Within rev-vdW-DF2, Ni(CH2CHCH2)Cp adsorbed on Al/Ni-terminated NiAl(110) precovered with 3.0 (Cp) per nm² (1.64 nm² cell) is found to have a longest Ni-C bond length within the adsorbate of 2.15 Å and a longest C-C bond length within the adsorbate of 1.45 Å.